Simulation summary

Task: estimate the PET-OMat-S (machine-learned potential) result for WMoN (110) [P2/m, monoclinic] (4.9 Å thick layer).
Answer: surface energy σ 1.76 J m-2

Q: What does DFT-PBE give for cubic strontium fluoride (111) (16.9 Å thick layer)?
A: The surface energy σ is 0.34 J m-2.
Experiment gives the (111) surface of SrF2 (Fm-3m) a surface energy of 0.42 J/m² (single crystal, (111) face, cleavage).